We ran SCAN+rVV10 on Pb2AlNbO6 [#25] and found that its formation energy is -2.4 eV/atom.

When Ti3WRu2 [#123] is calculated with DFT-HSE06, the formation energy is -0.6 eV/atom.